{"formula": "orthorhombic NiBaN", "sg": "Pnma", "xc": "r2SCAN", "formation energy from the elements [eV per atom]": -0.59}
{"formula": "Cu3MoO6", "sg": "P-1", "xc": "r2SCAN", "formation energy from the elements [eV per atom]": -1.26}
{"formula": "B₂O₃-I", "xc": "r²SCAN0", "formation energy from the elements [eV per atom]": -2.60, "experiment": "formation enthalpy -1272.8 kJ/mol (α (hexagonal), single crystal)"}
{"formula": "Rh2Si2Se", "sg": "P-3m1", "xc": "r²SCAN+rVV10", "formation energy from the elements [eV per atom]": -0.53}
{"formula": "monoclinic Ni₃Co₃Mo", "sg": "P2₁/m", "xc": "r2SCAN", "formation energy from the elements [eV per atom]": 0.00}
{"formula": "monoclinic FeCrB₈", "sg": "P2₁/c", "case": "treated as non-magnetic", "xc": "r2SCAN", "formation energy from the elements [eV per atom]": -0.15}
{"formula": "trigonal In₂Zn₂Se₅", "sg": "P3m1", "xc": "r²SCAN+rVV10", "formation energy from the elements [eV per atom]": -0.70}
{"formula": "MnWO4(SeO3)", "sg": "P21/c", "xc": "r²SCAN+U+rVV10", "formation energy from the elements [eV per atom]": -1.63}
{"formula": "monoclinic Br₂O₅", "sg": "P2₁/c", "xc": "r²SCAN+rVV10", "formation energy from the elements [eV per atom]": 0.32}
{"formula": "Zr2CO2", "sg": "P21/m", "xc": "r²SCAN+rVV10", "formation energy from the elements [eV per atom]": -2.65}
{"formula": "tetragonal Fe₃Nb₅", "sg": "I4/mcm", "xc": "r2SCAN", "formation energy from the elements [eV per atom]": 0.13}
{"formula": "orthorhombic Cu₂Se₃", "sg": "Pbam", "case": "treated as non-magnetic", "xc": "r²SCAN+rVV10", "formation energy from the elements [eV per atom]": -0.13}